An O atom (of a hydroxyl; neighbours Ga at 2.04 Å (which has 5 O), Zn at 2.16 Å (5 O), In at 2.18 Å (6 O); H at 1.001 Å; 1.0 Å from the defect) at interstitial H (charge +1; as a hydroxyl; nearest metals Zn at 2.3 Å, Ga at 2.4 Å, Zn at 2.4 Å, In at 2.6 Å and Zn at 2.7 Å) in a-InGaZnO$_4$ (cooling rate 3 K/ps) (1 eV broadening applied, energy calibrant: measured ZnO peak) was studied in LAK with a full core hole on r²SCAN geometries (remark: such values missed their lab check; a learned potential made the glass), where its oxygen K-edge photoabsorption onset (defined by σ reaching 0.25 Mb) equals 533.99 eV, its centre of gravity of the oxygen K-edge X-ray absorption spectrum over 528–548 eV equals 539.64 eV and its O K-edge absorption peak energy (single peak) equals 538.7 eV.
An O atom (neighbours Zn at 1.89 Å (which has 4 O), In at 2.07 Å (5 O), In at 2.14 Å (5 O), In at 2.34 Å (4 O); 2.79 Å from the defect) at an O vacancy (charge 0; the missing O was bonded to 3 In; nearest metals In at 1.5 Å, In at 1.9 Å, In at 2.7 Å, In at 2.8 Å and Zn at 2.9 Å) in amorphous In-Zn oxide (In:Zn = 5:1) (1 eV broadening, energy scale calibrated to ZnO's measured peak) was studied in r²SCAN with a full core hole (remark: such values missed their lab check; a learned potential made the glass), where its oxygen K-edge photoabsorption onset (defined by σ reaching 0.25 Mb) equals 531.43 eV, its centre of gravity of the oxygen K-edge X-ray absorption spectrum over 528–548 eV equals 538.60 eV, its 1st peak energy in O K-XANES (of 2 peaks) equals 535.0 eV and its energy position of oxygen K-edge XANES peak 2 of 2 equals 538.2 eV.
An O atom (neighbours Ga at 1.92 Å (which has 5 O), In at 2.09 Å (5 O), In at 2.18 Å (6 O)) in amorphous oxide of In and Ga in the atomic ratio 2:1 (quenched sample no. 4, free of defects, convolved with a 1 eV broadening function, energies calibrated on the observed peak of ZnO) was studied in r²SCAN with a full core hole (remark: such values missed their lab check; a learned potential made the glass), where its oxygen K-edge photoabsorption onset (defined by σ reaching 0.25 Mb) equals 531.41 eV, its centre of gravity of the oxygen K-edge X-ray absorption spectrum over 528–548 eV equals 538.30 eV, its 1st peak energy in O K-XANES (of 2 peaks) equals 534.1 eV and its energy position of oxygen K-edge XANES peak 2 of 2 equals 538.8 eV.
Within LAK with a full core hole on r²SCAN geometries, the mean spectrum of 8 random O atoms in amorphous multicomponent oxide with In, Ga and Zn cations in a mole ratio of 1:4:1 (quenched sample no. 3, free of defects, convolved with a 1 eV broadening function, energies calibrated on the observed peak of ZnO) (remark: such values missed their lab check; a learned potential made the glass) is found to have an oxygen K-edge photoabsorption onset (defined by σ reaching 0.25 Mb) of 532.27 eV, a centre of gravity of the oxygen K-edge X-ray absorption spectrum over 528–548 eV of 538.75 eV, a 1st peak energy in O K-XANES (of 2 peaks) of 535.3 eV and an energy position of oxygen K-edge XANES peak 2 of 2 of 538.3 eV.
An O atom (neighbours In at 2.13 Å (which has 5 O), In at 2.16 Å (6 O), In at 2.18 Å (6 O)) in amorphous oxide of In and Zn in the atomic ratio 2:1 (quenched sample no. 3, free of defects, convolved with a 1 eV broadening function, energies calibrated on the observed peak of ZnO) was studied in LAK with a full core hole on r²SCAN geometries (remark: such values missed their lab check; a learned potential made the glass), where its oxygen K-edge photoabsorption onset (defined by σ reaching 0.25 Mb) equals 531.14 eV, its centre of gravity of the oxygen K-edge X-ray absorption spectrum over 528–548 eV equals 537.93 eV, its 1st peak energy in O K-XANES (of 3 peaks) equals 532.7 eV, its energy position of oxygen K-edge XANES peak 2 of 3 equals 536.4 eV and its hν at O K-edge XAS peak 3 of 3 equals 538.1 eV.
An O atom (of a hydroxyl; neighbours Ga at 2.06 Å (which has 6 O), Zn at 2.07 Å (4 O), Ga at 2.25 Å (5 O); H at 0.971 Å; 0.97 Å from the defect) at interstitial H (charge +1; as a hydroxyl; nearest metals Ga at 2.3 Å, Zn at 2.3 Å, Ga at 2.6 Å, Ga at 2.7 Å and Ga at 2.8 Å) in amorphous oxide of Ga and Zn in the atomic ratio 5:1 (1 eV broadening applied, energy calibrant: measured ZnO peak) was studied in r²SCAN with a full core hole (remark: such values missed their lab check; a learned potential made the glass; includes a lasting rearrangement of the glass), where its oxygen K-edge photoabsorption onset (defined by σ reaching 0.25 Mb) equals 533.55 eV, its centre of gravity of the oxygen K-edge X-ray absorption spectrum over 528–548 eV equals 539.30 eV, its 1st peak energy in O K-XANES (of 2 peaks) equals 535.6 eV and its energy position of oxygen K-edge XANES peak 2 of 2 equals 540.2 eV.
An O atom (neighbours Ga at 1.80 Å (which has 4 O), Zn at 1.89 Å (4 O), Zn at 1.90 Å (4 O)) in amorphous oxide of Ga and Zn in the atomic ratio 1:5 (quenched sample no. 3, free of defects, convolved with a 1 eV broadening function, energies calibrated on the observed peak of ZnO) was studied in r²SCAN with a full core hole (remark: such values missed their lab check; a learned potential made the glass), where its oxygen K-edge photoabsorption onset (defined by σ reaching 0.25 Mb) equals 532.42 eV, its centre of gravity of the oxygen K-edge X-ray absorption spectrum over 528–548 eV equals 538.81 eV, its 1st peak energy in O K-XANES (of 2 peaks) equals 535.9 eV and its energy position of oxygen K-edge XANES peak 2 of 2 equals 545.4 eV.